tetragonal LuZr3 intermetallic (space group P4/mmm) by PET-OMat-S (machine-learned potential) -> elastic stiffness coefficient c44 35.26 GPa, Poisson's ratio (Voigt–Reuss–Hill average) 0.345, vL (polycrystal) 3.615 km s⁻¹, polycrystalline transverse sound velocity 1.758 km s⁻¹, Debye temperature ΘD from the average sound velocity 202.5 K
trigonal strontium lead copper arsenide (SrPbCu2As2) (space group P-3m1), keeping the SrBaCu2As2 lattice by HSE06 -> lowest zone-center optical phonon frequency (negative if imaginary) 31.92 1/cm